DFT results

GGA-PBEsol gives ordered CdTe₀.₇₅Se₀.₂₅ [P4̄3m] a crystal density of 5.777 g cm⁻³, an average nearest-neighbor distance of 2.721 angstrom, a cell parameter a of 6.399 angstrom, a mean interatomic distance between tellurium and its 4 nearest neighbouring atoms of 2.805 angstrom and a mean interatomic distance between selenium and its 4 nearest neighbouring atoms of 2.671 angstrom. r²SCAN gives L12 FePd₃ [Pm3̄m] (under biaxial strain of +1.5% in the (110) plane) a crystal density of 10.63 g cm⁻³, an average nearest-neighbor distance of 2.698 angstrom, a shortest center-to-vertex distance in the Pd coordination polyhedron of 2.698 angstrom, a longest Pd–neighbour distance in the first coordination sphere of 2.771 angstrom and an ε⊥ (normal to the (110) plane) of -1.171 %.